When GaScNAs (P3m1) is calculated with DFT-PBEsol, the formation energy per atom is -0.90 eV atom⁻¹.
When LiGaS2 (R3m) is calculated with revPBE+D3(BJ), the CBM effective mass is 0.21 m₀.